Compound; Case; Theory; Remark; Result
N-on-O substitutional defect near the amorphous Al2O3/amorphous In3GaZn2O8 heterointerface; interface 1, depth 2.4 Å into a-In3GaZn2O8, CN(Ga) = 2, CN(Zn) = 1; TASK; "one site in one model; a metastable level in HSE06; the glass itself may hold the carrier; includes a wider rearrangement of the stack; not converged with the cell's size; its depth differs with its charge; the same calculation in HSE06 missed its lab check"; +5/+4 CTL referenced to the VBM of amorphous In3GaZn2O8 1.07 eV
C-on-O substitutional defect near the amorphous HfO2/amorphous In3GaZn2O8 heterointerface; at a depth of 0.5 Å in amorphous In3GaZn2O8 from interface 1; HSE06; "one site in one model; one charge is only metastable; includes a wider rearrangement of the stack; this method missed its lab check"; +2/+1 CTL referenced to the VBM of amorphous In3GaZn2O8 3.53 eV